We ran DFT-PBE on a neutral platinum-on-cobalt antisite in PtCoO2 delafossite (28-atom cell, μ_i = μ_i(pure element)) and found that its formation energy is 3.23 eV.
When neutral nitrogen in an interstitial position in niobium carbide (NbC) (I4/mmm) (biaxially strained by +1.6% in the (001) plane, supercell of 32 atoms, carbon-rich) is calculated with DFT-PBEsol, the formation energy is 2.94 eV.
When a neutral aluminum-site vacancy (next to 8 Al and 4 Ti) in Ti2TaAl5 (P4/mmm) (32-atom cell, μ_i = μ_i(pure element)) is calculated with DFT-PBE (remark: doubtful: it includes the strain energy of another functional's geometry), the formation energy is 1.93 eV.
When a neutral Mg vacancy in MgZnO2 (P3m1) (36-atom cell, from the pure elements) is calculated with PBE+D3(BJ) (remark: doubtful: it includes the strain energy of another functional's geometry), the formation energy is 8.92 eV.
We ran DFT-PBE on a neutral O interstitial in β-Nb2N (P-31m) (27-atom cell, N-rich) and found that its formation energy is -1.26 eV.
When a neutral palladium-site vacancy (next to 3 Ag, 3 Pd and 5 Sn) in Pd2AgSn2 (P3m1) (30-atom cell, μ_i = μ_i(pure element)) is calculated with SevenNet-l3i5 (machine-learned potential), the formation energy is 0.84 eV.
When a neutral germanium-site vacancy (site 5 of 6) in Ge6Si (C2/m) (supercell of 56 atoms, under germanium-rich conditions) is calculated with MACE-MPA-0 (machine-learned potential), the formation energy is 2.00 eV.
We ran DFT-r2SCAN on a neutral oxygen-site vacancy (next to 2 Ge and 1 Sn) in ordered Sn0.25Ge0.5Si0.25O2 (P2) (24-atom cell, μ_i = μ_i(pure element)) and found that its formation energy is 4.82 eV.